Simulation summary

formula, space group, system, method, remark, result
MgNiSiO4 olivine, -, temperature: 600 K, r2SCAN+U, -, third-order force as a percentage of the second-order force for classical thermal displacements 19; percentage contribution of four-phonon processes to the scattering of heat-carrying phonons 8; percentage contribution of tunneling to thermal conductivity 13
VWO4, I41md, -, r2SCAN+U, has imaginary modes; without LO-TO splitting, highest-frequency Γ mode without LO–TO splitting 836 cm⁻¹
InS (indium monosulfide), "Pnnm, no. 58", temperature: 600 K, DFT (r2SCAN), -, median group velocity of heat-carrying phonons along the direction of highest thermal conductivity 1.6 km/s; median phonon scattering time for heat-carrying modes in the direction of best heat conduction 15 ps
SrAl2O4 (strontium aluminate), "C2, no. 5", -, DFT (r2SCAN), signs depend on the cell's orientation, piezoelectric charge coefficient d14 0.8 pC/N; piezoelectric charge coefficient d16 -14.0 pC/N; piezoelectric charge coefficient d21 2.2 pC/N; piezoelectric charge coefficient d22 -8.7 pC/N; piezoelectric charge coefficient d23 1.9 pC/N; piezoelectric charge coefficient d25 -2.9 pC/N